{"formula": "Al2SnO5", "sg": "Cmcm", "case": "electrons", "xc": "HSE06+SOC", "Seebeck coefficient at 600 K (doping 1e+18 per cm³) [μV/K]": -467, "Seebeck coefficient at 600 K (doping 1e+19 per cm³) [μV/K]": -273, "Seebeck coefficient at 600 K (doping 1e+20 per cm³) [μV/K]": -106}
{"formula": "Cd₂(SO₄)(OH)₂", "sg": "C2/c, monoclinic", "case": "free holes", "xc": "HSE06+SOC", "Seebeck coefficient at 600 K (doping 1e+18 per cm³) [μV/K]": 718, "Seebeck coefficient at 600 K (doping 1e+19 per cm³) [μV/K]": 520, "Seebeck coefficient at 600 K (doping 1e+20 per cm³) [μV/K]": 324, "Seebeck coefficient at 600 K (doping 1e+21 per cm³) [μV/K]": 145}
{"formula": "Sb₃SeS₃", "sg": "P1̄, triclinic", "case": "free carriers (electrons)", "xc": "HSE06+SOC", "Seebeck coefficient at 600 K (doping 1e+18 per cm³) [μV/K]": -2, "Seebeck coefficient at 600 K (doping 1e+19 per cm³) [μV/K]": -2, "Seebeck coefficient at 600 K (doping 1e+20 per cm³) [μV/K]": -2, "Seebeck coefficient at 600 K (doping 1e+21 per cm³) [μV/K]": 0}
{"formula": "Na₂S₅", "sg": "Pnma, orthorhombic", "case": "free carriers (electrons)", "xc": "HSE06+SOC", "Seebeck coefficient at 600 K (doping 1e+18 per cm³) [μV/K]": -732, "Seebeck coefficient at 600 K (doping 1e+19 per cm³) [μV/K]": -534, "Seebeck coefficient at 600 K (doping 1e+20 per cm³) [μV/K]": -336, "Seebeck coefficient at 600 K (doping 1e+21 per cm³) [μV/K]": -146}
{"formula": "Li₂ZnSn", "sg": "Fm3̄m, cubic", "case": "free holes", "xc": "r2SCAN+SOC", "remark": "The undoped crystal's own electrons and holes change the coefficient by 10 μV/K or more up to 10²¹ per cm³ at 300 K, up to 10²¹ at 600 K and up to 10²¹ at 900 K, and the second set's often at heavier doping and lower temperature too. Those values hang on the overlap, and on giving electrons and holes the same relaxation time. r2SCAN can close a real gap. HSE06 gives these bands no gap", "Seebeck coefficient at 600 K (doping 1e+18 per cm³) [μV/K]": 5, "Seebeck coefficient at 600 K (doping 1e+19 per cm³) [μV/K]": 5, "Seebeck coefficient at 600 K (doping 1e+20 per cm³) [μV/K]": 5, "Seebeck coefficient at 600 K (doping 1e+21 per cm³) [μV/K]": 5}
{"formula": "BaZnO₂", "sg": "P3₁21, trigonal", "case": "free holes", "xc": "r2SCAN+SOC", "Seebeck coefficient at 600 K (doping 1e+18 per cm³) [μV/K]": 799, "Seebeck coefficient at 600 K (doping 1e+19 per cm³) [μV/K]": 601, "Seebeck coefficient at 600 K (doping 1e+20 per cm³) [μV/K]": 404, "Seebeck coefficient at 600 K (doping 1e+21 per cm³) [μV/K]": 215}
{"formula": "PbLa₃VO₈", "sg": "Cmcm, orthorhombic", "case": "free carriers (electrons)", "xc": "HSE06+SOC", "Seebeck coefficient at 600 K (doping 1e+18 per cm³) [μV/K]": -782, "Seebeck coefficient at 600 K (doping 1e+19 per cm³) [μV/K]": -584, "Seebeck coefficient at 600 K (doping 1e+20 per cm³) [μV/K]": -385, "Seebeck coefficient at 600 K (doping 1e+21 per cm³) [μV/K]": -185}
{"formula": "Ba5Bi2OSe", "sg": "P4/mmm", "case": "electrons", "xc": "HSE06+SOC", "Seebeck coefficient at 600 K (doping 1e+18 per cm³) [μV/K]": -383, "Seebeck coefficient at 600 K (doping 1e+19 per cm³) [μV/K]": -236, "Seebeck coefficient at 600 K (doping 1e+20 per cm³) [μV/K]": -99, "Seebeck coefficient at 600 K (doping 1e+21 per cm³) [μV/K]": -79}
{"formula": "MgGaAlSe₄", "sg": "I4̄, tetragonal", "case": "free carriers (electrons)", "xc": "r2SCAN+SOC", "Seebeck coefficient at 600 K (doping 1e+18 per cm³) [μV/K]": -423, "Seebeck coefficient at 600 K (doping 1e+19 per cm³) [μV/K]": -236, "Seebeck coefficient at 600 K (doping 1e+20 per cm³) [μV/K]": -121, "Seebeck coefficient at 600 K (doping 1e+21 per cm³) [μV/K]": -69}
{"formula": "Ge4SeS3", "sg": "Pm", "case": "holes", "xc": "r2SCAN+SOC", "remark": "The undoped crystal's own electrons and holes change the coefficient by 10 μV/K or more up to 10¹⁹ per cm³ at 900 K, and the second set's often at heavier doping and lower temperature too. Those values hang on the gap, and on giving electrons and holes the same relaxation time. r2SCAN usually makes a gap too narrow. HSE06 gives these bands a gap of 1.05 eV", "Seebeck coefficient at 600 K (doping 1e+18 per cm³) [μV/K]": 639, "Seebeck coefficient at 600 K (doping 1e+19 per cm³) [μV/K]": 445, "Seebeck coefficient at 600 K (doping 1e+20 per cm³) [μV/K]": 259, "Seebeck coefficient at 600 K (doping 1e+21 per cm³) [μV/K]": 112}
{"formula": "YInTeO₆", "sg": "P3̄1c, trigonal", "case": "free carriers (electrons)", "xc": "r2SCAN+SOC", "Seebeck coefficient at 600 K (doping 1e+18 per cm³) [μV/K]": -472, "Seebeck coefficient at 600 K (doping 1e+19 per cm³) [μV/K]": -277, "Seebeck coefficient at 600 K (doping 1e+20 per cm³) [μV/K]": -110}
{"formula": "ordered Mg₀.₁₂₅Cd₀.₈₇₅O", "sg": "P3m1, trigonal", "case": "free holes", "xc": "r2SCAN+SOC", "remark": "The undoped crystal's own electrons and holes change the coefficient by 10 μV/K or more up to 10¹⁹ per cm³ at 600 K and up to 10²⁰ at 900 K, and the second set's often at heavier doping and lower temperature too. Those values, of which some even have their sign reversed, hang on the gap, and on giving electrons and holes the same relaxation time. r2SCAN usually makes a gap too narrow. HSE06 gives these bands a gap of 1.45 eV", "Seebeck coefficient at 600 K (doping 1e+18 per cm³) [μV/K]": 25, "Seebeck coefficient at 600 K (doping 1e+19 per cm³) [μV/K]": 523, "Seebeck coefficient at 600 K (doping 1e+20 per cm³) [μV/K]": 346, "Seebeck coefficient at 600 K (doping 1e+21 per cm³) [μV/K]": 162}
{"formula": "BiMgTeO6", "sg": "P-31c", "case": "electrons", "xc": "HSE06+SOC", "Seebeck coefficient at 600 K (doping 1e+18 per cm³) [μV/K]": 5, "Seebeck coefficient at 600 K (doping 1e+19 per cm³) [μV/K]": 5, "Seebeck coefficient at 600 K (doping 1e+20 per cm³) [μV/K]": 4, "Seebeck coefficient at 600 K (doping 1e+21 per cm³) [μV/K]": -10}
{"formula": "vacancy-ordered double perovskite Cs₂TeCl₆", "case": "free carriers (electrons)", "xc": "r2SCAN+SOC", "Seebeck coefficient at 600 K (doping 1e+18 per cm³) [μV/K]": -683, "Seebeck coefficient at 600 K (doping 1e+19 per cm³) [μV/K]": -485, "Seebeck coefficient at 600 K (doping 1e+20 per cm³) [μV/K]": -289, "Seebeck coefficient at 600 K (doping 1e+21 per cm³) [μV/K]": -105}
{"formula": "chalcopyrite NaPN₂", "sg": "I4̄2d, tetragonal", "case": "free carriers (electrons)", "xc": "HSE06+SOC", "Seebeck coefficient at 600 K (doping 1e+18 per cm³) [μV/K]": -569, "Seebeck coefficient at 600 K (doping 1e+19 per cm³) [μV/K]": -372, "Seebeck coefficient at 600 K (doping 1e+20 per cm³) [μV/K]": -185, "Seebeck coefficient at 600 K (doping 1e+21 per cm³) [μV/K]": -61}
{"formula": "Ag₂CuPTe₄", "sg": "I4̄, tetragonal", "case": "free carriers (electrons)", "xc": "r2SCAN+SOC", "remark": "The undoped crystal's own electrons and holes change the coefficient by 10 μV/K or more up to 10¹⁹ per cm³ at 300 K, up to 10²⁰ at 600 K and up to 10²⁰ at 900 K, and the second set's often at heavier doping and lower temperature too. Those values, of which some even have their sign reversed, hang on the overlap, and on giving electrons and holes the same relaxation time. r2SCAN can close a real gap. HSE06 gives these bands a gap of 0.37 eV", "Seebeck coefficient at 600 K (doping 1e+18 per cm³) [μV/K]": 10, "Seebeck coefficient at 600 K (doping 1e+19 per cm³) [μV/K]": -8, "Seebeck coefficient at 600 K (doping 1e+20 per cm³) [μV/K]": -104, "Seebeck coefficient at 600 K (doping 1e+21 per cm³) [μV/K]": -74}